| Crystal | Space group | System | Theory | Remark | Mean electron mass [m_e] |
|---|---|---|---|---|---|
| 3R-MoSe2 | - | two-dimensional (2D) nanosheet, 2-layer slab | PBE+D3(BJ) | - | 0.68 |
| Zr2SnGeO8 | No. 121 | - | r²SCAN | - | 0.47 |
| Ga2TeSe | No. 164 | - | r²SCAN+D3(BJ) | doubtful | 0.14 |
| WMoTe4 | No. 12 | - | rev-vdW-DF2 | doubtful | 0.48 |
| GaAl3PSb3 | Cm | - | GGA-PBEsol | - | 0.09 |
| MoO3-II | P21/m | sheet, 1 layer | rev-vdW-DF2 | - | 0.60 |
| ZrSn2S6 | No. 12 | two-dimensional (2D) nanosheet, thickness 1 layer | DFT-LDA | - | 0.55 |
| 2H-MoTe2 | P63/mmc | - | r²SCAN+rVV10 | - | 0.51 |
| La2YAlO6 | P21 | - | r²SCAN | - | 0.58 |
| 1T-HfS2 | No. 164 | - | PBE+D3(BJ) | - | 0.56 |
| K4Ag2SbBi | No. 38 | - | GGA-PBE | - | 0.21 |
| ZrSn3Se8 | No. 164 | two-dimensional (2D) nanosheet, thickness 1 layer | LAK | - | 0.32 |
| rhombohedral perovskite GaLaO3 | - | - | LAK | - | 0.50 |
| Ba3SnO5 | No. 140 | - | GGA-PBEsol | - | 0.42 |
| Lu4MgHgS8 | F-43m | - | GGA-PBEsol | - | 0.18 |
| Hg2Zn3S5 | No. 160 | - | GGA-PBEsol | - | 0.07 |
| Al4SbPAs2 | Pm | - | GGA-PBE | - | 0.16 |
| WMoS3Se | No. 6 | - | PBE+D3(BJ) | doubtful | 0.57 |
| GaAl3B2N6 | No. 8 | - | vdW-DF-cx | - | 0.40 |
| LaScBi2Al4O12 | P-42m | - | DFT-LDA | - | 0.40 |
| Rb2Tl2BrCl5 | No. 107 | - | GGA-PBEsol | - | 0.28 |
| SnPtS3Se | No. 6 | - | PBE+D3(BJ) | - | 0.74 |
| Ga4SeS3 | No. 8 | two-dimensional (2D) nanosheet, 3-layer slab | PBE+D3(BJ) | - | 0.19 |
| SnGeSSe | No. 6 | - | GLLB-SC | doubtful | 0.47 |